La2Ir3PdSi4 (P-4m2) was studied in GGA-PBEsol, where its density of states within about 0.4 eV of the Fermi level equals 0.610 states/eV per atom.
Within TM, a neutral Ag-on-Sn antisite in Ag1 Ba1 Sn1 (P4/nmm) (24-atom supercell) is found to have a density of states within about 0.4 eV of the Fermi level of 0.594 states/eV per atom.
Within r²SCAN, Ge8 Si1 Sn5 (Cm) is found to have a density of states within about 0.4 eV of the Fermi level of 0.059 states/eV per atom.
Within rVV10, an Al atom occupying a Sn lattice site in Se4 Sn1 Ti1 (P-3m1) (on 1 of 6 sublattice sites) is found to have a density of states within about 0.4 eV of the Fermi level of 0.447 states/eV per atom.
An Ir atom occupying a Pt lattice site (next to 8 Pt and 4 V) in Pt3 V2 (I4/mmm) (on 1 of 15 sublattice sites) was studied in optB88-vdW, where its density of states within about 0.4 eV of the Fermi level equals 0.832 states/eV per atom.
A Pd atom occupying an Al lattice site in B8 AlP (on 1 of 24 sublattice sites) was studied in GGA-PBEsol, where its density of states within about 0.4 eV of the Fermi level equals 0.188 states/eV per atom.
Within r²SCAN+D3(BJ), Cu2 Te1 (C2/m) is found to have a density of states within about 0.4 eV of the Fermi level of 0.225 states/eV per atom.
Within r²SCAN, neutral H in an interstitial position in Ba2 Pt3 Zn6 (P31m) (33-atom supercell) is found to have a density of states within about 0.4 eV of the Fermi level of 0.352 states/eV per atom.
Within HSE06, a neutral Al-on-Ag antisite (site 1 of 2) in Ag4Al3 (R3) (28-atom cell) is found to have a density of states within about 0.4 eV of the Fermi level of 0.276 states/eV per atom.
Ni substituting for Si (6-fold site) in TiCoSi4 (R-3m) (1 in 16) was studied in HSE06, where its density of states within about 0.4 eV of the Fermi level equals 0.325 states/eV per atom.
Pt9 Ti2 Zr1 (P4/mmm) was studied in r²SCAN (remark: doubtful: the average over energy may be far from the value at the Fermi level itself, and can even change the other way), where its density of states within about 0.4 eV of the Fermi level equals 0.505 states/eV per atom.
Sn substituting for Zr in Y3Zr2N4 (P-3m1) (1 in 8) was studied in GGA-PBEsol, where its density of states within about 0.4 eV of the Fermi level equals 0.420 states/eV per atom.
A neutral vacancy on the Ga sublattice in Ca1 Ga1 In6 (P4/mmm) (32-atom supercell) was studied in HSE06, where its density of states within about 0.4 eV of the Fermi level equals 0.411 states/eV per atom.
Within r²SCAN, a Re atom occupying a Ga lattice site in Ga1 Ge1 Mn1 (P4/nmm) (on 1 of 8 sublattice sites) is found to have a density of states within about 0.4 eV of the Fermi level of 0.412 states/eV per atom, a spin polarisation near the Fermi level of -13.03 %, a net spin moment of the cell of 24.83 μB and a largest spin moment on one atom of 3.390 μB.
Within SOGGA, a neutral S vacancy (next to 1 Ni) in a sheet of NiTa2S6 (27-atom cell) is found to have a density of states within about 0.4 eV of the Fermi level of 0.283 states/eV per atom, a spin polarisation near the Fermi level of 1.46 % and a largest spin moment on one atom of 0.410 μB.
A Mn atom occupying a Cu lattice site in Cu3 Sn1 (P6$_3$/mmc) (x_Mn = 8.33%) was studied in r²SCAN+rVV10, where its density of states within about 0.4 eV of the Fermi level equals 0.273 states/eV per atom, its spin polarisation near the Fermi level equals -5.16 %, its net spin moment of the cell equals 3.794 μB and its largest spin moment on one atom equals 3.838 μB.